{"compound": "MgBa₃O₄", "space_group": "Cmmm", "method": "SOGGA", "remark": "without LO-TO splitting", "highest phonon wavenumber at q = 0 (without LO–TO splitting) [cm^-1]": 454}
{"compound": "Ni3In", "space_group": "P63/mmc", "system": "+4.5% biaxial strain in the (11-20) plane", "method": "DFT-r2SCAN", "remark": "without LO-TO splitting", "highest phonon wavenumber at q = 0 (without LO–TO splitting) [cm^-1]": 264}
{"compound": "SbNO", "space_group": "Cc", "system": "+0.5% biaxial strain in the (001) plane", "method": "rev-vdW-DF2", "remark": "doubtful: it relaxed to a cell whose proportions differ from the given one's by over 8%; without LO-TO splitting", "highest phonon wavenumber at q = 0 (without LO–TO splitting) [cm^-1]": 736}
{"compound": "GaB₃P₃Sb", "space_group": "Cm", "method": "PET-OMat-S (machine-learned potential)", "remark": "without LO-TO splitting", "highest phonon wavenumber at q = 0 (without LO–TO splitting) [cm^-1]": 720}